Calculated properties

With DFT-r2SCAN, we obtain for Rh₁₂Zr₃Sc [P4/mmm] a worst-axis ρ0λ of 9.83 ×10⁻¹⁶ Ω m².

Calculations on Li₃NiP₂O₈ [C2/m] with r2SCAN+U yield an average volume of lithium atoms by Bader partitioning of 3.1 Å^3, an average volume of nickel atoms by Bader partitioning of 8.1 Å^3, an average volume of phosphorus atoms by Bader partitioning of 2.8 Å^3 and an average volume of oxygen atoms by Bader partitioning of 13.7 Å^3.

With r2SCAN+rVV10, we obtain for SrSb₂S₄ [Cc] an energy above the ground-state hull of 69 meV/atom, an atomisation energy per atom of 3.73 eV per atom, a density ρ of 4.27 g cm⁻³ and an E_form (SOC) of -0.890 eV per atom.

Calculations on LiCs₂AsBr₆ [Fm3̄m] with r2SCAN+rVV10 yield a me* of 0.49 mₑ.

Calculations on K3TlS3 [C2/m] with r2SCAN+rVV10 yield a mean Bader charge on potassium atoms of 0.82 e, a mean Bader charge on thallium atoms of 0.84 e and a mean Bader charge on sulfur atoms of -1.10 e.

With DFT-r2SCAN, we obtain for Ta8Pt [I4/mmm] a ΔEf of -0.22 eV per atom.

With DFT-r2SCAN, we obtain for NpInTl₂O₆ [Fm3̄m] a ΔEf of -1.88 eV per atom.

With DFT-r2SCAN, we obtain for Pd₃RhY₂Ge₄ [P4̄m2] an Y 4d orbital occupancy per atom of 2.0, a band center ε_4d − EF of occupied Y states of -2.59 eV, a Rh 4d orbital occupancy per atom of 8.4, a band center ε_4d − EF of occupied Rh states of -2.91 eV, a Pd 4d orbital occupancy per atom of 9.2 and a band center ε_4d − EF of occupied Pd states of -4.03 eV.

Calculations on ZnIrNbMg [F4̄3m] with DFT-r2SCAN yield a B/G of 2.75, a P-wave velocity VP of 5.00 km s⁻¹, a transverse sound velocity of 2.48 km s⁻¹, an average acoustic velocity of 2.78 km s⁻¹, a Debye temperature (ΘD) of 331 K and a lower limit of lattice thermal conductivity of 0.89 W m⁻¹ K⁻¹.

Calculations on Hg₃Rb₂Te₂ [C2/m] with r2SCAN+rVV10 yield a ΔEf of -0.60 eV per atom.

With DFT-r2SCAN, we obtain for RuSr₂TlO₆ [C2/m] a magnetic moment per atom of 0.00 Bohr magnetons per atom.

With DFT-r2SCAN, we obtain for Ce₃SiN₅ [I4/mcm] a mean atomic volume of 13.3 Å3/atom.

Calculations on Eu₂CoB₂O₆ [C2/m] with DFT-HSE06 yield a size of the largest magnetic moment inside any europium atomic sphere of 6.79 μ_B and a size of the largest magnetic moment inside any cobalt atomic sphere of 2.62 μ_B.

Calculations on Sc2Ti2O5Se2 [I4/mmm] with r2SCAN shifted to the HSE06 gap yield an ordinary refractive index at 589 nm of 2.91 and a RI at 589 nm (along c) of 2.84.

With r2SCAN+rVV10, we obtain for Y₃La₃CaSe₈ [R3̄m] a mean atomic volume of 27.2 Å3/atom.

With DFT-r2SCAN, we obtain for Al₄PdIr [C2/m] an unscreened intraband plasma energy of 4.25 eV, an unscreened plasma energy (minimum over polarisation directions) of 3.43 eV, a position of the lowest plasmon resonance of 18.24 eV, a solar absorptance at zero transmittance of 50 %, a luminous transmittance of a 10 nm thick film of 24 % and a width of the energy range where the principal components of Re ε differ in sign of 0.00 eV.

Calculations on AlNiTa₄ [P4/mcc] with DFT-r2SCAN yield a Re(ε) at 633 nm of 0.25 and an imaginary part of the relative permittivity at 633 nm of 26.

With DFT-r2SCAN, we obtain for Rh₅Zr₄Ca [P4/mmm] a shear modulus of elasticity of 39.4 GPa, a Young's modulus of 107 GPa, a Poisson's ratio of 0.35, a density ρ of 8.31 g cm⁻³, a bulk modulus −V(∂P/∂V) of 122 GPa and a universal elastic anisotropy index of 0.10.

Calculations on Nb₃HfC₄ [Pm3̄m] with DFT-r2SCAN (remark: metallic, and in good metals electrons carry most of the heat) yield a κe (Wiedemann–Franz, 300 K) of 28 W m⁻¹ K⁻¹, a B/G of 1.40, a P-wave velocity VP of 7.96 km s⁻¹, a transverse sound velocity of 4.82 km s⁻¹, an average acoustic velocity of 5.33 km s⁻¹, a Debye temperature (ΘD) of 702 K and a lower limit of lattice thermal conductivity of 1.9 W m⁻¹ K⁻¹.

With DFT-r2SCAN, we obtain for copper cadmium germanium selenide [Pc] an electron effective mass in a direction tilted 6 degrees from the perpendicular to the ab plane of 0.055 mₑ, an electron effective mass along [010] of 0.064 mₑ and a me* at 6° from a of 0.071 mₑ.

With DFT-r2SCAN, we obtain for AlCr₅Nb₆ [Immm] an EFG Vzz (Al) of 0.16 ×10²¹ V/m², an Al quadrupolar asymmetry parameter ηQ of 0.85, an unsigned quadrupole coupling constant (QCC) of Al of 0.557 MHz and a highest NQR transition frequency for Al of 0.151 MHz.

With r2SCAN+U, we obtain for U₃MgBa₄O₁₂ [C2/m] a magnetic moment per atom of 0.20 Bohr magnetons per atom.

With DFT-r2SCAN, we obtain for Pt₅BaGe₂ [Immm] an imaginary part of the dielectric constant due to interband transitions at 0.5 eV of 45, an imaginary part of the dielectric constant due to interband transitions at 0.75 eV of 49, an imaginary part of the dielectric constant due to interband transitions at 1 eV of 34, an imaginary part of the dielectric constant due to interband transitions at 1.25 eV of 32, an imaginary part of the dielectric constant due to interband transitions at 1.5 eV of 25 and an imaginary part of the dielectric constant due to interband transitions at 2 eV of 20.

Calculations on SnNiZr₄ [P4/mcc] with DFT-r2SCAN yield an orbital-resolved DOS at EF for Zr 4d (eV⁻¹ per Zr atom) of 0.99, an orbital-resolved DOS at EF for Ni 3d (eV⁻¹ per Ni atom) of 0.52, an orbital-resolved DOS at EF for Sn 5s (eV⁻¹ per Sn atom) of 0.030 and an orbital-resolved DOS at EF for Sn 5p (eV⁻¹ per Sn atom) of 0.16.

With r2SCAN+rVV10, we obtain for NiPS [Pbcn] a c-axis electron effective mass of 0.90 mₑ, an electron effective mass along [010] of 1.3 mₑ and an electron effective mass along a of 3.5 mₑ.

With DFT-r2SCAN, we obtain for Ba2Pd2Cu [C2/c] a computed VBM–CBM gap of 0.00 eV.

Calculations on PaOS [P4/nmm] with DFT-r2SCAN yield a Pa 6d orbital occupancy per atom of 1.7, a mean energy of the filled protactinium 6d states measured from the valence band edge of -5.47 eV, a Pa 5f orbital occupancy per atom of 1.7, a mean energy of the filled protactinium 5f states measured from the valence band edge of -2.14 eV, an O 2p orbital occupancy per atom of 4.6 and a mean energy of the filled oxygen 2p states measured from the valence band edge of -5.84 eV.

Calculations on Zn₃Au₂Sr₃ [Cmcm] with DFT-r2SCAN yield an unscreened intraband plasma energy of 3.19 eV, an unscreened plasma energy (minimum over polarisation directions) of 2.22 eV, a position of the lowest plasmon resonance of 8.91 eV, a LSPR quality factor −ε′/ε″ (λ = 633 nm) of 1.2, a solar absorptance at zero transmittance of 30 % and a luminous transmittance of a 10 nm thick film of 45 %.

With DFT-r2SCAN, we obtain for Ga₂Y₄Te [I4̄2d] an imaginary part of the dielectric constant due to interband transitions at 0.5 eV of 44, an imaginary part of the dielectric constant due to interband transitions at 0.75 eV of 40, an imaginary part of the dielectric constant due to interband transitions at 1 eV of 35, an imaginary part of the dielectric constant due to interband transitions at 1.25 eV of 31, an imaginary part of the dielectric constant due to interband transitions at 1.5 eV of 19 and an imaginary part of the dielectric constant due to interband transitions at 2 eV of 12.

With r2SCAN+rVV10 shifted to the HSE06 gap, we obtain for C₇H₁₄CdN₂O₁₁P₂ [P1̄] a n∞ of 1.72, a high-frequency relative permittivity of 2.96, a refractive index n (λ = 589 nm) of 1.76, a zero-frequency electronic birefringence Δn(0) of 0.244, a birefringence at 589 nm of 0.279 and an Abbe no. of 23.

With DFT-r2SCAN, we obtain for Ca2Pd4As3P [P-4m2] an imaginary part of the dielectric constant due to interband transitions at 3 eV of 6.2 and an imaginary part of the dielectric constant due to interband transitions at 5 eV of 6.0.

With DFT-r2SCAN, we obtain for Pd₂SrP₂ [P4/mmm] an elastic tensor component C11 of 168 GPa, an elastic tensor component C12 of 77.9 GPa, an elastic tensor component C13 of 57.8 GPa, an elastic tensor component C33 of 175 GPa, an elastic tensor component C44 of 32.9 GPa and an elastic tensor component C66 of 50.5 GPa.